We ran ωB97X-D3(BJ) on gaseous Ru(CNMe)⁻ (doublet, anion of: (methyl isocyanide)ruthenium) and found that its Ru Hirshfeld charge is -0.50 e, its Hirshfeld charge on the methyl isocyanide ligand is -0.50 e, its Ru Hirshfeld spin population is 1.09 and its Hirshfeld spin population on the methyl isocyanide ligand is -0.09.

We ran ωB97X-D3(BJ) on gaseous RuBr(CO)3 (name: bromotricarbonylruthenium) and found that its Ru Hirshfeld charge is 0.30 e, its Br Hirshfeld charge is -0.32 e, its lowest sum of C and O Hirshfeld charges within one carbonyl ligand is -0.07 e, its highest Hirshfeld charge on any carbonyl ligand is 0.04 e, its Ru Hirshfeld spin population is 0.98 and its Br Hirshfeld spin population is 0.00.

When gaseous Ru(OH)3⁺ (triplet, cation of: trihydroxoruthenium) is calculated with ωB97X-D3(BJ), the Ru Hirshfeld charge is 0.96 e, the minimum Hirshfeld fragment charge q(OH) of one hydroxo ligand is 0.00 e, the maximum OH ligand charge (Hirshfeld) is 0.02 e, the Ru Hirshfeld spin population is 1.61, the min ρ<sub>spin</sub>(OH ligand, Hirshfeld) is 0.10 and the max. Hirshfeld spin on one OH ligand is 0.14.

When gaseous Ru(OH)4⁻ (quartet, anion of: tetrahydroxoruthenium) is calculated with ωB97X-D3(BJ), the Ru Hirshfeld charge is 0.44 e, the Hirshfeld partial charge of each hydroxide ligand is -0.36 e, the Ru Hirshfeld spin population is 2.45 and the net Hirshfeld spin on each coordinated OH group is 0.14.